Formula & Space group & System & Functional & Result \\
\hline
trigonal WMoS$_{4}$ & P$\bar{3}$m1 & T = 600 K & r2SCAN+rVV10 & lattice thermal conductivity (a) 72 W/(m K); lattice thermal conductivity (b) 72 W/(m K); lattice thermal conductivity (c) 0.65 W/(m K) \\
α-PtO$_{2}$ & P6$_{3}$mc & - & r2SCAN and r2SCAN+rVV10 & largest Pockels coefficient 0.92 pm/V; largest n3r 11.8 pm/V; largest n3r over the permittivity along the field 2.11 pm/V \\
monoclinic Na$_{3}$FeS$_{3}$ & P2$_{1}$/c & - & r2SCAN & mean on site force constant (Na) 33 N/m; mean on site force constant (Fe) 196 N/m; mean on site force constant (S) 102 N/m \\
monoclinic Ba$_{3}$Ho$_{2}$Cu$_{2}$PtO$_{10}$ & C2/m & - & r2SCAN & isochoric specific heat at 298 K 0.304 J/(g K) \\